Calculated properties

| Formula | Case | Functional | Remark | Result |
|---|---|---|---|---|
| gaseous MoCl3(NMe2) | name: trichloro(dimethylamido)molybdenum | CCSD(T)//ωB97X-D3(BJ) | not checked against measurements | vertical ionisation energy (VIE) 7.72 eV; adiabatic ionisation potential (AIP) 7.45 eV; vertical first electron affinity 1.30 eV; electron affinity E(optimized neutral) − E(optimized anion) 2.19 eV; first VDE of the corresponding monoanion 2.99 eV |
| gaseous FeCl(CO)3 | name: tricarbonylchloroiron | CCSD(T)//ωB97X-D3(BJ) | not checked against measurements; a ground state's spin is unsure | vertical ionisation energy (VIE) 8.64 eV; vertical first electron affinity 1.49 eV |
| gaseous NiClBr | name: bromochloronickel | r2SCAN-D4//ωB97X-D3(BJ) | not checked against measurements; this method's vertical and adiabatic electronic energies are in an impossible order, so at least one is poor | vertical ionisation energy (VIE) 10.40 eV |
| gaseous Sc(tBu)Cl2 | name: (tert-butyl)dichloroscandium | CCSD(T)//ωB97X-D3(BJ) | not checked against measurements | vertical ionisation energy (VIE) 8.44 eV; adiabatic IE with rearrangement upon ionization 7.73 eV; vertical first electron affinity 0.66 eV; electron affinity E(optimized neutral) − E(optimized anion) 1.11 eV; first VDE of the corresponding monoanion 1.52 eV |
| gaseous Mg(OiPr)2 | name: diisopropoxomagnesium | PBE0-D3(BJ)//ωB97X-D3(BJ) | not checked against measurements | vertical ionisation energy (VIE) 8.66 eV; adiabatic ionisation potential (AIP) 8.62 eV; electron affinity E(optimized neutral) − E(optimized anion) 0.56 eV; first VDE of the corresponding monoanion 1.42 eV |
| gaseous Mg(EtCp)(NH2) | name: amido(ethylcyclopentadienyl)magnesium | r2SCAN-D4//ωB97X-D3(BJ) | not checked against measurements | vertical ionisation energy (VIE) 7.55 eV; adiabatic ionisation potential (AIP) 7.61 eV |
| gaseous SeMe(OSiMe3) | name: methyl(trimethylsiloxo)selenium | r2SCAN-D4//ωB97X-D3(BJ) | not checked against measurements | vertical ionisation energy (VIE) 8.03 eV; adiabatic ionisation potential (AIP) 7.51 eV; electron affinity E(optimized neutral) − E(optimized anion) 0.91 eV; first VDE of the corresponding monoanion 2.57 eV |
| gaseous LaCl2(NiPr2) | name: dichloro(diisopropylamido)lanthanum | PBE0-D3(BJ)//ωB97X-D3(BJ) | not checked against measurements | vertical ionisation energy (VIE) 7.70 eV; adiabatic ionisation potential (AIP) 7.13 eV; vertical first electron affinity 0.55 eV; electron affinity E(optimized neutral) − E(optimized anion) 0.91 eV; first VDE of the corresponding monoanion 1.13 eV |
| gaseous Rh(allyl)(CO)2 | name: (allyl)dicarbonylrhodium | CCSD(T)//ωB97X-D3(BJ) | not checked against measurements | vertical ionisation energy (VIE) 8.16 eV; adiabatic ionisation potential (AIP) 7.97 eV; electron affinity E(optimized neutral) − E(optimized anion) 0.39 eV; first VDE of the corresponding monoanion 0.97 eV |